[HSE06 hybrid DFT] interstitial H near the SiO₂/Si₀.₇₅Ge₀.₂₅(110) interface, with the Si₀.₇₅Ge₀.₂₅ strained to Si, 0.2 Å into the Si0.75Ge0.25 from interface 1, bonded to 1 Si at charge +1, bonded to 1 Si at charge -1 (remark: one site in one model): spin-only total magnetic moment of the supercell, charge state +1 = 0.00 Bohr magnetons, shortest bond length of the H atom, to Si, charge state +1 = 1.478 Å, net atomic charge on the H atom from IAO population analysis, charge state +1 = -0.08 e
[HSE06 hybrid DFT] C_i point defect near the interface of a-HfO₂ on a-InGaZn₄O₇, 1.7 Å into the amorphous InGaZn4O7 from interface 2, bonded to 3 O at charge +4, bonded to 2 O + 1 Zn at charge +2 (remark: one site in one model): spin-only total magnetic moment of the supercell, charge state +4 = 0.00 Bohr magnetons, shortest bond length of the C atom, to O, charge state +4 = 1.263 Å, net atomic charge on the C atom from IAO population analysis, charge state +4 = 0.74 e
[RPBE-D3(0) on r²SCAN+rVV10 geometries] one Se atom on free-standing graphene with a single C vacancy whose 3 rim atoms are replaced by N, where it lands: total magnetization = 1 Bohr magnetons
[HSE06 hybrid DFT] Se-decorated O vacancy near the interface of amorphous SiO₂ on amorphous InGaZnO₄, 0.8 Å into the amorphous InGaZnO4 from interface 1 (remark: one site in one model): spin-only total magnetic moment of the supercell, charge state 0 = 0.00 Bohr magnetons, shortest bond length of the Se atom, to Si, charge state 0 = 2.256 Å, net atomic charge on the Se atom from IAO population analysis, charge state 0 = -0.33 e